compound  system  method  remark  ΔE_B(O 1s, initial state) with respect to the pristine-film O average [eV]  initial-state oxygen 1s core-electron binding energy minus that of the same atom without the defect [eV]
amorphous In-Ga-Zn oxide (In:Ga:Zn = 3:2:1)  O atom (bonded to 1 Ga and 2 Zn; 2.83 Å from the defect) at an O vacancy holding one H (charge -1; as H on metal; the missing O was bonded to 2 In, 1 Ga and 1 Zn; nearest metals Ga at 1.6 Å, In at 2.1 Å, In at 2.2 Å, Zn at 2.9 Å and Zn at 3.0 Å)  r2SCAN  not checked against measurements; a learned potential made the glass; it may ionize in a larger cell; metals trap two of the electrons, and in HSE06 such forms are almost never as stable as charge +1; without the cell's charged background, about 0.2 eV higher per unit of positive charge; with the core hole its sign may differ  -0.24  -0.01
amorphous In-Ga-O with In:Ga = 1:5  O atom (bonded to 3 Ga; 3.16 Å from the defect) at an O vacancy with one H 3.2 Å away (charge -1; as H on metal; the missing O was bonded to 3 Ga; the metals nearest to the vacant site are Ga at 1.6 Å, In at 1.8 Å, Ga at 2.1 Å, Ga at 3.1 Å and Ga at 3.4 Å)  r2SCAN  not checked against measurements; a learned potential made the glass; metals trap two of the electrons, and in HSE06 such forms are almost never as stable as charge +1; without the cell's charged background, about 0.2 eV higher per unit of positive charge; with the core hole its sign may differ  -0.31  -0.45
amorphous indium gallium zinc oxide with an atomic ratio of In:Ga:Zn = 1:1:2  O atom (bonded to 2 In and 2 Zn; 2.90 Å from the defect) at an O vacancy holding one H (charge +1; as H on metal; the missing O was bonded to 2 In and 2 Zn; nearest metals Zn at 1.7 Å, In at 2.2 Å, In at 2.5 Å, Zn at 2.7 Å and Ga at 3.2 Å)  r2SCAN  not checked against measurements; a learned potential made the glass; without the cell's charged background, about 0.2 eV higher per unit of positive charge; with the core hole its sign may differ  0.37  0.32
amorphous indium gallium zinc oxide with an atomic ratio of In:Ga:Zn = 2:1:3  O atom (bonded to 1 In and 3 Zn; 2.49 Å from the defect) at an O vacancy holding two H (charge 0; as two H on metals; the missing O was bonded to 3 In and 1 Zn; nearest metals In at 2.0 Å, Zn at 2.3 Å, In at 2.5 Å, In at 2.5 Å and Zn at 2.6 Å)  r2SCAN  not checked against measurements; a learned potential made the glass; with the core hole its sign may differ  -0.44  0.07
amorphous In-Zn-O with In:Zn = 2:1  O atom (bonded to 4 Zn; 3.10 Å from the defect) at two interstitial H from a split H2 (charge 0; as one H on metal and a hydroxyl; the metals nearest to either H are Zn at 1.6 Å, Zn at 1.7 Å, In at 2.6 Å, Zn at 2.6 Å and In at 2.6 Å)  r2SCAN  not checked against measurements; a learned potential made the glass; with the core hole its sign may differ  -0.20  -0.18
amorphous Ga-Zn-O with Ga:Zn = 1:5  O atom (bonded to 5 Zn; 2.87 Å from the defect) at an O vacancy (charge 0; the missing O was bonded to 4 Zn; nearest metals Zn at 1.5 Å, Zn at 1.7 Å, Zn at 2.4 Å, Zn at 2.9 Å and Zn at 3.0 Å)  r2SCAN  not checked against measurements; a learned potential made the glass; includes a lasting rearrangement of the glass; with the core hole its sign may differ  -0.15  -0.02
amorphous Ga-Zn-O with Ga:Zn = 1:1  O atom (bonded to 2 Ga and 1 Zn; 3.87 Å from the defect) at an O vacancy holding one H (charge -1; as H on metal; the missing O was bonded to 2 Ga and 2 Zn; nearest metals Ga at 1.1 Å, Ga at 1.7 Å, Zn at 2.3 Å, Zn at 2.4 Å and Zn at 3.5 Å)  r2SCAN  not checked against measurements; a learned potential made the glass; metals trap two of the electrons; without the cell's charged background, about 0.2 eV higher per unit of positive charge; with the core hole its sign may differ  -0.33  -0.08
amorphous In-Zn-O with In:Zn = 1:5  O atom (bonded to 4 Zn; 3.38 Å from the defect) at interstitial H (charge -1; as H on metal; nearest metals Zn at 1.6 Å, Zn at 1.7 Å, Zn at 2.9 Å, Zn at 3.2 Å and Zn at 3.2 Å)  r2SCAN  not checked against measurements; a learned potential made the glass; usually not the lowest form at this charge; includes a lasting rearrangement of the glass; without the cell's charged background, about 0.2 eV higher per unit of positive charge; with the core hole its sign may differ  -0.15  -0.08
a-InGaZnO₄ (low density, 5.24 g/cc)  O atom (bonded to 1 In, 1 Ga and 1 Zn; 2.97 Å from the defect) at an O vacancy holding two H (charge 0; as two H on metals; the missing O was bonded to 1 In, 1 Ga and 1 Zn; nearest metals Ga at 1.7 Å, Zn at 2.0 Å, In at 2.6 Å, Zn at 3.0 Å and In at 3.6 Å)  r2SCAN  not checked against measurements; a learned potential made the glass; includes a lasting rearrangement of the glass; with the core hole its sign may differ  -0.07  0.09
amorphous Ga₂O₃ (a-Ga₂O₃)  O atom (bonded to 3 Ga; 3.62 Å from the defect) at an O vacancy (charge 0; the missing O was bonded to 3 Ga; nearest metals Ga at 1.4 Å, Ga at 1.7 Å, Ga at 2.3 Å, Ga at 3.3 Å and Ga at 3.4 Å)  r2SCAN  not checked against measurements; a learned potential made the glass; includes a lasting rearrangement of the glass; with the core hole its sign may differ  0.13  0.12
amorphous indium gallium zinc oxide with an atomic ratio of In:Ga:Zn = 3:1:2  O atom (bonded to 1 In and 2 Ga; 2.58 Å from the defect) at interstitial H (charge -1; as a hydroxyl; nearest metals Zn at 2.4 Å, Zn at 2.5 Å, Ga at 2.9 Å, Ga at 3.2 Å and In at 3.3 Å)  r2SCAN  not checked against measurements; a learned potential made the glass; it may ionize in a larger cell; metals trap two of the electrons, and in HSE06 such forms are almost never as stable as charge +1; includes a lasting rearrangement of the glass; without the cell's charged background, about 0.2 eV higher per unit of positive charge; with the core hole its sign may differ  -0.32  -0.44